compound & symmetry & functional & lowest optical phonon at the zone centre (negative if imaginary) [cm⁻¹] \\
\hline
Ta$_4$Al$_2$CN & P-3m1 & PET-OMat-S (machine-learned potential) & 59.87 \\